| Crystal | Symmetry | Method | Result |
|---|---|---|---|
| CaZnAlSbO6 | P42/n | r2SCAN meta-GGA | average volume per atom 10 Å³/atom |
| Sc3Ti4Ge2N10 | No. 164 | r2SCAN meta-GGA | density 4.99 g/cm^3; decomposition energy ΔEd (compound minus competing phases) 27 meV atom⁻¹; E_coh 6.09 eV per atom; total DOS at the Fermi energy 0.24 per eV per atom |